DFT results

- ferroelectric Pca2_1 Hf₀.₅Zr₀.₅O₂(001) film sandwiched between W(110) electrodes under short-circuit conditions, bcc tungsten constrained to the film's in-plane cell, ordered alloy 8 cationic layers thick, one domain, sharp interfaces, 1/2 surplus hydrogen per outer-layer cation on the top-electrode side, polarization defined against cubic fluorite and pointing to that side: RPBE on r2SCAN+rVV10 geometries (remark: not checked against measurements; includes any change in the interface's reconstruction) energy change from the stoichiometric interface (relative to H2 at 0 K, uncorrected) -0.39 eV per H added
- short-circuited Al(111)/wurtzite Al₀.₆₇Sc₀.₃₃N(0001)/Al(111) capacitor, 8 cation planes thick, ordered alloy with zigzag chains of the rarer cation, fcc Al strained to fit the film, abrupt single-domain model, with 1/3 H added for each outermost cation at its top interface, polarized toward the top interface: RPBE on r2SCAN+rVV10 geometries (remark: not checked against measurements; an electrode reconstructed; an electrode reconstructed in the reference capacitor; includes any change in the interface's reconstruction) energy change from the stoichiometric interface (relative to H2 at 0 K, uncorrected) 0.20 eV per H added
- short-circuited Pt(111)/wurtzite Al₀.₆₇Sc₀.₃₃N(0001)/Pt(111) capacitor, 8 cation planes thick, ordered alloy with zigzag chains of the rarer cation, fcc Pt strained to fit the film, abrupt single-domain model, with 1/3 H added for each outermost cation at its top interface, polarized toward the top interface: LDA on r2SCAN+rVV10 geometries (remark: not checked against measurements; includes any change in the interface's reconstruction) energy change from the stoichiometric interface (relative to H2 at 0 K, uncorrected) -0.47 eV per H added
- ferroelectric Pca2_1 Hf₀.₅Zr₀.₅O₂(111) film sandwiched between Ru(0001) electrodes under short-circuit conditions, 6 cation layers, ordered alloy, hcp Ru strained to match the film, abrupt interfaces, single domain, P referenced to cubic fluorite, 1/2 extra H per outermost cation at the top interface, P pointing toward that interface: PBEsol with a finer k-mesh on r2SCAN+rVV10 geometries (remark: not checked against measurements; includes any change in the interface's reconstruction) energy change from the stoichiometric interface (relative to H2 at 0 K, uncorrected) -0.59 eV per H added